First-principles data

Cu4 In1 Zr1 (space group F-43m) / MACE-MPA-0 (machine-learned potential) / V/N 14.8 Å³ per atom